Simulation summary

We ran DFT-r2SCAN on an As dopant on a Se site (As<sub>Se</sub>) (site 1 of 3) in PdSe<sub>6</sub>Cl<sub>2</sub> (P2<sub>1</sub>/c) (substituted fraction x = 1/24) and found that its total spin magnetic moment of the cell is 1 Bohr magnetons and its maximum local spin moment is 0.405 Bohr magnetons. When a neutral Sc-on-In antisite in Sc2Au3In (P-3m1) (36-atom cell) is calculated with r²SCAN+SOC, the density of states within about 0.4 eV of the Fermi energy is 0.496 states/eV per atom. We ran DFT-r2SCAN on a neutral Sc vacancy in Sc2HfB6 (P6/mmm) (27-atom cell, from the pure elements) and found that its formation energy E<sub>f</sub> is 5.3 eV. When a Cu dopant on a Fe site (Cu<sub>Fe</sub>) in FeAlGe (P4<sub>2</sub>/mmc) (substituted fraction x = 1/8) is calculated with DFT-PBEsol, the density of states within about 0.4 eV of the Fermi energy is 0.604 states/eV per atom. We ran WC on an As dopant on a Te site (As<sub>Te</sub>) (5-fold site) in a sheet of InSbTe<sub>2</sub> (substituted fraction x = 1/16) (remark: doubtful) and found that its work function is 4.1 eV. When a (110) slab of FeW<sub>3</sub> (Fm-3m) (8.7 Å thick film) is calculated with DFT-PBEsol, the surface formation energy is 3.2 J/m2. We ran DFT-HSE06 on a (010) slab of Sc<sub>6</sub>IrAg<sub>5</sub> (Cmmm) (21.4 Å thick film) (remark: doubtful: it includes the strain energy of another functional's geometry) and found that its surface formation energy is 1.2 J/m2. We ran DFT-PBEsol on neutral O at an interstitial site (O<sub>i</sub>) in SrAg<sub>4</sub>Ge<sub>2</sub> (P2/m) (28 atoms per supercell, pure elements as reference) and found that its formation energy E<sub>f</sub> is -1.6 eV.